DFT results

At the PBE0-D3(BJ)/SMD//B3LYP-D4 with no outer waters level, the reaction of [AlF₂(H₂O)₄]⁺ with F⁻ in water to give dissolved [AlF₃(H₂O)₃] and H₂O (remark: the same calculation in ωB97M-V/SMD missed its lab check; the method's mean absolute error on like measurements is 8.8 log units) shows a log10 of the binding constant at 25 °C of 19.3.
At the ωB97M-V/SMD//B3LYP-D4 with no outer waters level, the displacement of H₂O from [In(H₂O)₆]³⁺ by N₂H₄ to form [In(N₂H₅)(OH)(H₂O)₄]³⁺ in aqueous solution (ligand, in any protonation state: hydrazine) (remark: this method missed its lab check; the method's mean absolute error on like measurements is 8.1 log units) shows a log10 of the binding constant at 25 °C of 5.0 and a standard Gibbs energy of reaction at 25 °C of -28.4 kJ/mol.
According to ωB97M-V/SMD//B3LYP-D4 with no outer waters, the aqueous equilibrium [Pd(NH3)(H2O)3]²⁺ + NH3 ⇌ [Pd(NH3)2(H2O)2]²⁺ + H2O (remark: this method missed its lab check; the method's mean absolute error on like measurements is 8.1 log units) has a log10 of the binding constant at 25 °C of 13.2 and a standard Gibbs energy of reaction at 25 °C of -75.1 kJ/mol.
At the LC-ωPBE-D3(BJ)/SMD//B3LYP-D4 with no outer waters level, [Fe(NH₂OH)(H₂O)₅]^2+ + NH₂OH <=> [Fe(NH₂OH)₂(H₂O)₄]^2+ + H₂O (aqueous) (ligand, in any protonation state: hydroxylamine) (remark: the same calculation in ωB97M-V/SMD missed its lab check; the method's mean absolute error on like measurements is 8.8 log units) shows a log10 of the binding constant at 25 °C of 1.0.
According to LC-ωPBE-D3(BJ)/SMD//B3LYP-D4 with no outer waters, the complex formation step CeF₄(H₂O)₄ + F⁻ ⇄ CeF₅(H₂O)₂⁻ + 2 H₂O in aqueous medium (remark: the same calculation in ωB97M-V/SMD missed its lab check; the method's mean absolute error on like measurements is 8.8 log units) has a log10 of the binding constant at 25 °C of 18.2.
At the ωB97M-V/SMD//B3LYP-D4 with 12 explicit outer waters level, the aqueous equilibrium [Sn(H2O)5]²⁺ + SO4²⁻ ⇌ [Sn(SO4)(H2O)3] + 2 H2O (ligand, in any protonation state: sulfate) (remark: this method missed its lab check; the method's mean absolute error on like measurements is 1.8 log units) shows a log10 of the binding constant at 25 °C of 1.4 and a standard Gibbs energy of reaction at 25 °C of -8.0 kJ/mol.
According to PBE0-D3(BJ)/SMD//B3LYP-D4 with no outer waters, the addition of NH₃ to [Hg(NH₃)₅]²⁺ to form [Hg(NH₃)₆]²⁺ in aqueous solution (remark: the same calculation in ωB97M-V/SMD missed its lab check; the method's mean absolute error on like measurements is 8.8 log units) has a log10 of the binding constant at 25 °C of -2.2.
According to PBE0-D3(BJ)/SMD//B3LYP-D4 with no outer waters, the aqueous ligand substitution [Co(H₂O)₆]³⁺ + C₂H₇NO → [Co(C₂H₇NO)(H₂O)₄]³⁺ + 2 H₂O (ligand, in any protonation state: ethanolamine) (remark: the same calculation in ωB97M-V/SMD missed its lab check; the method's mean absolute error on like measurements is 8.8 log units) has a log10 of the binding constant at 25 °C of 17.0.
At the PBE0-D3(BJ)/SMD//B3LYP-D4 with 12 explicit outer waters level, [CrF₅(H₂O)]2- + F- = [CrF₆]3- + H₂O (aqueous) (remark: the same calculation in ωB97M-V/SMD missed its lab check; the method's mean absolute error on like measurements is 2.2 log units) shows a log10 of the binding constant at 25 °C of -2.1.
At the LC-ωPBE-D3(BJ)/SMD//B3LYP-D4 with no outer waters level, aqueous complex formation ([Ni(C₂H₈N₂)(H₂O)₄]^2+ + C₂H₈N₂ = [Ni(C₂H₈N₂)₂(H₂O)₂]^2+ + 2 H₂O) (ligand, in any protonation state: ethylenediamine) (remark: the same calculation in ωB97M-V/SMD missed its lab check; the method's mean absolute error on like measurements is 8.8 log units) shows a log10 of the binding constant at 25 °C of 14.2.
At the LC-ωPBE-D3(BJ)/SMD//B3LYP-D4 with no outer waters level, the aqueous-phase conversion of [In(H₂O)₆]³⁺ to [In(C₄H₅O₄)(OH)(H₂O)₄]⁺ by uptake of C₄H₄O₄²⁻ and loss of H₂O (ligand, in any protonation state: succinate) (remark: the same calculation in ωB97M-V/SMD missed its lab check; the method's mean absolute error on like measurements is 8.8 log units) shows a log10 of the binding constant at 25 °C of 18.8.
At the LC-ωPBE-D3(BJ)/SMD//B3LYP-D4 with no outer waters level, the reaction [Ni(H₂O)₆]²⁺ + CHO₂⁻ ⇌ [Ni(CHO₂)(H₂O)₅]⁺ + H₂O in aqueous solution (ligand, in any protonation state: formate) (remark: the same calculation in ωB97M-V/SMD missed its lab check; the method's mean absolute error on like measurements is 8.8 log units) shows a log10 of the binding constant at 25 °C of 7.1.
According to PBE0-D3(BJ)/SMD//B3LYP-D4 with no outer waters, [Pb(H₂O)₆]²⁺ + C₆H₄O₂²⁻ = [Pb(C₆H₄O₂)(H₂O)₂] + 4 H₂O (aqueous) (ligand, in any protonation state: catecholate) (remark: the same calculation in ωB97M-V/SMD missed its lab check; the method's mean absolute error on like measurements is 8.8 log units) has a log10 of the binding constant at 25 °C of 30.6.
According to ωB97M-V/C-PCM//B3LYP-D4 with no outer waters, the aqueous equilibrium [La(H2O)9]³⁺ + NO3⁻ ⇌ [La(NO3)(H2O)7]²⁺ + 2 H2O (ligand, in any protonation state: nitrate) (remark: the same calculation in ωB97M-V/SMD missed its lab check) has a log10 of the binding constant at 25 °C of -2.5.
At the r²SCAN-D4/SMD//B3LYP-D4 with no outer waters level, the ligand exchange [Cu(H₂O)₆]²⁺ + C₆H₄N₃⁻ ⇄ [Cu(C₆H₄N₃)(H₂O)₄]⁺ + 2 H₂O in aqueous medium (ligand, in any protonation state: benzotriazole) (remark: the same calculation in ωB97M-V/SMD missed its lab check; the method's mean absolute error on like measurements is 8.8 log units) shows a log10 of the binding constant at 25 °C of 13.4.
At the ωB97M-V/SMD//B3LYP-D4 with 12 explicit outer waters level, [In(H₂O)₆]³⁺(aq) + C₄H₅NO₄²⁻(aq) ⇌ [In(C₄H₅NO₄)(H₂O)₄]⁺(aq) + 2 H₂O (ligand, in any protonation state: iminodiacetate) (remark: this method missed its lab check; the method's mean absolute error on like measurements is 1.8 log units; a structure keeps a stray imaginary mode) shows a log10 of the binding constant at 25 °C of 17.2 and a standard Gibbs energy of reaction at 25 °C of -97.9 kJ/mol.
At the LC-ωPBE-D3(BJ)/SMD//B3LYP-D4 with no outer waters level, the ligand exchange [Mn(H₂O)₆]²⁺ + C₂H₄NO₂⁻ ⇄ [Mn(C₂H₄NO₂)(H₂O)₄]⁺ + 2 H₂O in aqueous medium (ligand, in any protonation state: glycinate) (remark: the same calculation in ωB97M-V/SMD missed its lab check; the method's mean absolute error on like measurements is 8.8 log units) shows a log10 of the binding constant at 25 °C of 11.9.
According to ωB97M-V/C-PCM//B3LYP-D4 with no outer waters, the reaction [Ni(H₂O)₆]²⁺ + H₃SiO₄⁻ ⇌ [Ni(H₃SiO₄)(H₂O)₅]⁺ + H₂O in aqueous solution (ligand, in any protonation state: silicate) (remark: the same calculation in ωB97M-V/SMD missed its lab check) has a log10 of the binding constant at 25 °C of 16.6.
According to ωB97M-V/SMD//B3LYP-D4 with 12 explicit outer waters plus a DLPNO-CCSD(T) correction found without them, the displacement of H₂O from neutral [CoF₃(H₂O)₃] by F⁻ in water to give the [CoF₄(H₂O)₂]⁻ anion (remark: the same calculation in ωB97M-V/SMD missed its lab check; the method's mean absolute error on like measurements is 2.3 log units) has a log10 of the binding constant at 25 °C of -1.2.
At the ωB97M-V/SMD//B3LYP-D4 with 12 explicit outer waters plus a DLPNO-CCSD(T) correction found without them level, the aqueous equilibrium [TaF6]⁻ + F⁻ ⇌ [TaF7]²⁻ (remark: the same calculation in ωB97M-V/SMD missed its lab check; the method's mean absolute error on like measurements is 2.3 log units) shows a log10 of the binding constant at 25 °C of 2.7.
According to r²SCAN-D4/SMD//B3LYP-D4 with no outer waters, [Co(NH₃)(H₂O)₅]^2+ + NH₃ <=> [Co(NH₃)₂(H₂O)₄]^2+ + H₂O (aqueous) (remark: the same calculation in ωB97M-V/SMD missed its lab check; the method's mean absolute error on like measurements is 8.8 log units) has a log10 of the binding constant at 25 °C of 4.1.
At the ωB97M-V/SMD//B3LYP-D4 with no outer waters level, the aqueous equilibrium [Fe(H2O)6]³⁺ + CO3²⁻ ⇌ [Fe(HCO3)(OH)(H2O)4]⁺ + H2O (ligand, in any protonation state: carbonate) (remark: this method missed its lab check; the method's mean absolute error on like measurements is 8.1 log units) shows a log10 of the binding constant at 25 °C of 33.6 and a standard Gibbs energy of reaction at 25 °C of -191.9 kJ/mol.
According to ωB97M-V/C-PCM//B3LYP-D4 with no outer waters, [Ce(H₂O)₈]³⁺(aq) + F⁻(aq) ⇌ [CeF(H₂O)₇]²⁺(aq) + H₂O (remark: the same calculation in ωB97M-V/SMD missed its lab check) has a log10 of the binding constant at 25 °C of 24.5.
According to r²SCAN-D4/SMD//B3LYP-D4 with 12 explicit outer waters, the reaction [Cu(H₂O)₆]²⁺ + C₂H₃O₂⁻ ⇌ [Cu(C₂H₃O₂)(H₂O)₅]⁺ + H₂O in aqueous solution (ligand, in any protonation state: acetate) (remark: the same calculation in ωB97M-V/SMD missed its lab check; the method's mean absolute error on like measurements is 1.9 log units) has a log10 of the binding constant at 25 °C of 3.4.
At the ωB97M-V/SMD//B3LYP-D4 with 12 explicit outer waters level, the aqueous equilibrium [Ga(H2O)6]³⁺ + C2H8N2 ⇌ [Ga(C2H8N2)(H2O)4]³⁺ + 2 H2O (ligand, in any protonation state: ethylenediamine) (remark: this method missed its lab check; the method's mean absolute error on like measurements is 1.8 log units; a structure keeps a stray imaginary mode) shows a log10 of the binding constant at 25 °C of 13.1 and a standard Gibbs energy of reaction at 25 °C of -74.6 kJ/mol.
According to ωB97M-V/SMD//B3LYP-D4 with 12 explicit outer waters plus a DLPNO-CCSD(T) correction found without them, the complexation equilibrium [ZnCl₃(H₂O)]⁻(aq) + Cl⁻(aq) ⇌ [ZnCl₄]²⁻(aq) + H₂O (remark: the same calculation in ωB97M-V/SMD missed its lab check; the method's mean absolute error on like measurements is 2.3 log units) has a log10 of the binding constant at 25 °C of -1.3.
According to PBE0-D3(BJ)/SMD//B3LYP-D4 with 12 explicit outer waters, the displacement of H₂O from [Au(H₂O)₄]³⁺ by C₆H₅N₃ to form [Au(C₆H₅N₃)(H₂O)₃]³⁺ in aqueous solution (ligand, in any protonation state: benzotriazole) (remark: the same calculation in ωB97M-V/SMD missed its lab check; the method's mean absolute error on like measurements is 2.2 log units) has a log10 of the binding constant at 25 °C of 7.1.
According to ωB97M-V/SMD//B3LYP-D4 with 12 explicit outer waters, the aqueous equilibrium [ZnCl2(H2O)2] + Cl⁻ ⇌ [ZnCl3(H2O)]⁻ + H2O (remark: this method missed its lab check; the method's mean absolute error on like measurements is 1.8 log units) has a log10 of the binding constant at 25 °C of -1.7 and a standard Gibbs energy of reaction at 25 °C of 9.7 kJ/mol.
At the r²SCAN-D4/SMD//B3LYP-D4 with 12 explicit outer waters level, [In(H₂O)₆]³⁺(aq) + F⁻(aq) ⇌ [InF(H₂O)₅]²⁺(aq) + H₂O (remark: the same calculation in ωB97M-V/SMD missed its lab check; the method's mean absolute error on like measurements is 1.9 log units) shows a log10 of the binding constant at 25 °C of 5.2.
According to r²SCAN-D4/SMD//B3LYP-D4 with no outer waters, the reaction [Cd(H₂O)₇]²⁺ + C₂H₃O₂⁻ ⇌ [Cd(C₂H₃O₂)(H₂O)₆]⁺ + H₂O in aqueous solution (ligand, in any protonation state: acetate) (remark: the same calculation in ωB97M-V/SMD missed its lab check; the method's mean absolute error on like measurements is 8.8 log units) has a log10 of the binding constant at 25 °C of 5.6.
At the r²SCAN-D4/SMD//B3LYP-D4 with 12 explicit outer waters level, the reaction [ScCl(H₂O)₇]²⁺ + Cl⁻ ⇌ [ScCl₂(H₂O)₅]⁺ + 2 H₂O in aqueous solution (remark: the same calculation in ωB97M-V/SMD missed its lab check; the method's mean absolute error on like measurements is 1.9 log units) shows a log10 of the binding constant at 25 °C of 1.5.
At the ωB97M-V/C-PCM//B3LYP-D4 with no outer waters level, the ligand exchange [Zn(H₂O)₆]²⁺ + CH₃S⁻ ⇄ [Zn(CH₃S)(H₂O)₄]⁺ + 2 H₂O in aqueous medium (ligand, in any protonation state: methanethiolate) (remark: the same calculation in ωB97M-V/SMD missed its lab check) shows a log10 of the binding constant at 25 °C of 12.7.